cubic Hf$_{2}$BaKO$_{6}$ in Fm$\bar{3}$m / DFT-PBEsol / formation energy per atom -2.98 eV atom⁻¹
triclinic AlSeCl$_{7}$ in P1, at 8 GPa / MACE-MPA-0+D3(BJ) (machine-learned potential) (remark: without LO-TO splitting) / highest phonon wavenumber at q = 0 (without LO–TO splitting) 563 cm-1
MnPbO3 in R-3 / DFT-PBEsol / lowest zone-center optical phonon frequency (negative if imaginary) 84.02 cm-1
tetragonal Ni$_{2}$YCa in P4/mmm / DFT-PBEsol (remark: without LO-TO splitting) / highest phonon wavenumber at q = 0 (without LO–TO splitting) 220 cm-1
orthorhombic Ti$_{2}$ScB$_{4}$ in Immm / DFT-r2SCAN / volumetric mass density 4.220 g/cm³ / average nearest-neighbour interatomic distance 2.059 Å / a-axis length 3.085 Å / cell parameter along the b axis 3.374 Å / cell length c 13.91 Å / ⟨d$_{NN}$⟩ (Ti site, 7-fold coordination) 2.395 Å
Cd2HgS2Te in Imm2 / PET-OMAD-S (machine-learned potential) / mean atomic volume 27.8 Å3/atom
HfTaGa in P4/nmm / SevenNet-l3i5 (machine-learned potential) / lowest zone-center optical phonon frequency (negative if imaginary) 71.21 cm-1
monoclinic CuRbSeTe$_{2}$ in C2/c / DFT-r2SCAN (remark: without LO-TO splitting) / highest phonon wavenumber at q = 0 (without LO–TO splitting) 183 cm-1
rhombohedral SnCdSeTe in R$\bar{3}$m / DFT-PBEsol / N(E) within ~0.2 eV of E$_{F}$ 0.127 states/eV per atom / Voigt–Reuss–Hill shear modulus 25.50 GPa / VRH Young's modulus 66.59 GPa / elastic modulus C$_{11}$ 90.05 GPa / elastic modulus C$_{12}$ 39.29 GPa / elastic modulus C$_{13}$ 43.82 GPa
tetragonal InO in I4/mmm / BEEF-vdW / mean atomic volume 19.3 Å3/atom
monoclinic ordered Sr$_{0.5}$Ca$_{0.5}$YAu$_{2}$Zn$_{2}$ in C2/m, biaxially strained by +2.4% in the (001) plane / DFT-r2SCAN (remark: without LO-TO splitting) / highest phonon wavenumber at q = 0 (without LO–TO splitting) 179 cm-1
NaSbTe2 in R-3m / AFQMC / cohesive energy (E$_{coh}$) 2.707 eV atom⁻¹
tetragonal InB$_{3}$P$_{2}$Sb$_{2}$ in P$\bar{4}$m2 / DFT-r2SCAN / formation energy per atom 0.16 eV atom⁻¹
monoclinic HgPb$_{5}$Se$_{6}$ in C2/m / DFT-r2SCAN / calculated minimum direct energy gap 1.058 eV
tetragonal SnAg$_{4}$Sb in P4mm / DFT-PBEsol / in-plane ρ$_{0}$ × λ (⊥ c) 12.00 10⁻¹⁶ Ω m² / ρλ along the c-axis 19.83 10⁻¹⁶ Ω m² / VRH Poisson's ratio 0.421 / polycrystalline longitudinal sound velocity 3.397 km s⁻¹ / polycrystalline transverse sound velocity 1.256 km s⁻¹ / Debye temperature Θ$_{D}$ from the average sound velocity 156.3 K
Y2CoPtB in P4/mmm / DFT-HSE06 / bulk modulus K 111 GPa
tetragonal ordered Mg$_{0.5}$Hg$_{0.25}$Zn$_{0.25}$Se in P$\bar{4}$m2 / DFT-r2SCAN / electron band mass 0.15 mₑ
SrCd2Si2 in I4/mmm / DFT-r2SCAN / bulk resistivity at room temperature 35.9 micro-ohm cm
rhombohedral MgCaLi$_{2}$Br$_{6}$ in R3 / DFT-PBEsol / static dielectric constant 8.9
PdAs2 in C2/c / DFT-r2SCAN / a-axis length 7.163 Å / cell parameter along the b axis 6.205 Å / cell length c 6.222 Å / volumetric mass density 7.118 g/cm³ / average nearest-neighbour interatomic distance 2.441 Å / conventional unit-cell parameter β 120.1 degrees; vs measured: PdAs2 (pyrite, Pa-3): density = 7.94 g/cm³ (298 K)
tetragonal Sn$_{2}$PtCuSr in I$\bar{4}$m2, fixed SrCuPtGe$_{2}$ cell / optB88-vdW / N(E) within ~0.2 eV of E$_{F}$ 0.440 states/eV per atom
tetragonal Ru$_{4}$Nb$_{5}$Hf$_{3}$ in I4/mmm, ε_[001] = +2%, uniaxial / DFT-r2SCAN (remark: doubtful) / E$_{strain}$ 2.036 meV per atom
tetragonal Ag$_{8}$Ge in I4/mmm / vdW-DF-cx / mean atomic volume 16.9 Å3/atom
trigonal Zn$_{2}$LiNi$_{2}$Ca in P$\bar{3}$m1 / DFT-r2SCAN / N(E) within ~0.2 eV of E$_{F}$ 0.459 states/eV per atom